DFT results

| Formula | Space group | System | Functional | Result |
|---|---|---|---|---|
| Pt8Pd | - | (110) film, about 12 Å thick ({100} on the underlying cubic axes) | HSE12s | near-Fermi-level density of states (DOS, window half-width ≈ 0.2 eV) 1.227 states/eV per atom |
| Pd4P | I41/a | (001) surface, 5.6 Å film | mBEEF | near-Fermi-level density of states (DOS, window half-width ≈ 0.2 eV) 0.598 states/eV per atom |
| InCu3Ag2 | Cm | - | N12 | near-Fermi-level density of states (DOS, window half-width ≈ 0.2 eV) 0.298 states/eV per atom |
| Cu3Ag2 | I4/mmm | - | r²SCAN | near-Fermi-level density of states (DOS, window half-width ≈ 0.2 eV) 0.284 states/eV per atom |
| BaMg3La2 | P4/mmm | - | r²SCAN | near-Fermi-level density of states (DOS, window half-width ≈ 0.2 eV) 0.917 states/eV per atom |
| PbSr2Ge2 | Cmmm | (100) surface plane, 6.0-Å-thick slab | rev-vdW-DF2 | near-Fermi-level density of states (DOS, window half-width ≈ 0.2 eV) 0.853 states/eV per atom |
| Al3CoRh2 | P4/mmm | (101) surface plane, 11.1-Å-thick slab | vdW-DF2 | near-Fermi-level density of states (DOS, window half-width ≈ 0.2 eV) 0.396 states/eV per atom; largest atomic spin magnetic moment 0.000 Bohr magnetons |
| WB2 | R-3m | (11-20) surface plane, 9.0-Å-thick slab | HSE06 | near-Fermi-level density of states (DOS, window half-width ≈ 0.2 eV) 0.298 states/eV per atom |
| Zn2IrGe | P63/mmc | (0001) surface plane, 12.3-Å-thick slab | r²SCAN | near-Fermi-level density of states (DOS, window half-width ≈ 0.2 eV) 0.194 states/eV per atom |
| CoRuHfSc | F-43m | - | r²SCAN | near-Fermi-level density of states (DOS, window half-width ≈ 0.2 eV) 0.354 states/eV per atom; mean carrier speed at the Fermi energy 3.852 10⁵ m/s |
| SnPd2Ti | I4/mmm | - | r2SCAN+D3(BJ)-ATM | near-Fermi-level density of states (DOS, window half-width ≈ 0.2 eV) 0.495 states/eV per atom; mean carrier speed at the Fermi energy 3.172 10⁵ m/s |
| TiZrN2 | C2/m | (010) surface plane, 4.7-Å-thick slab | optB88-vdW | near-Fermi-level density of states (DOS, window half-width ≈ 0.2 eV) 0.613 states/eV per atom |
| Sn2Cu2Mg2Sr | R-3m | (11-20) surface plane, 11.2-Å-thick slab | r²SCAN | near-Fermi-level density of states (DOS, window half-width ≈ 0.2 eV) 0.274 states/eV per atom |
| Cr3V4 | Cm | (010) surface plane, 4.3-Å-thick slab | HSE06 | near-Fermi-level density of states (DOS, window half-width ≈ 0.2 eV) 0.658 states/eV per atom |
| Ir2Ca3B | C2/c | (110) surface plane, 12.2-Å-thick slab | PBEsol | near-Fermi-level density of states (DOS, window half-width ≈ 0.2 eV) 0.411 states/eV per atom |
| Mo2WO8 | P-3m1 | 2D sheet, 1L | LDA | near-Fermi-level density of states (DOS, window half-width ≈ 0.2 eV) 0.243 states/eV per atom |
| Ni4S | P-421c | (001) surface plane, 10.0-Å-thick slab | MS1 | near-Fermi-level density of states (DOS, window half-width ≈ 0.2 eV) 1.095 states/eV per atom |
| ScAu2Zn2Ga | P-3m1 | (11-20) surface, 8.9 Å film | r2SCAN+SOC | near-Fermi-level density of states (DOS, window half-width ≈ 0.2 eV) 0.362 states/eV per atom |
| GaZn2Hf2 | Cmmm | (110) surface plane, 8.0-Å-thick slab | rev-vdW-DF2 | near-Fermi-level density of states (DOS, window half-width ≈ 0.2 eV) 0.852 states/eV per atom |
| NbVO4 | C2/m | (001) surface plane, 18.7-Å-thick slab | GAM | near-Fermi-level density of states (DOS, window half-width ≈ 0.2 eV) 0.588 states/eV per atom; spin polarization near EF 100 %; largest atomic spin magnetic moment 1.900 Bohr magnetons |
| Al5Rh4Ru | P4/mmm | - | r2SCAN+SOC | near-Fermi-level density of states (DOS, window half-width ≈ 0.2 eV) 0.216 states/eV per atom |
| Ru2HfGe | Fm-3m | (110) surface plane, 4.4-Å-thick slab | r2SCAN+SOC | near-Fermi-level density of states (DOS, window half-width ≈ 0.2 eV) 0.649 states/eV per atom |
| Zr5S2 | C2/c | (001) surface plane, 12.7-Å-thick slab | r²SCAN | near-Fermi-level density of states (DOS, window half-width ≈ 0.2 eV) 0.765 states/eV per atom |
| VHf2Te6 | C2/m | - | HSE06+D3(BJ) | near-Fermi-level density of states (DOS, window half-width ≈ 0.2 eV) 0.178 states/eV per atom; spin polarization near EF 12.47 %; largest atomic spin magnetic moment 2.004 Bohr magnetons |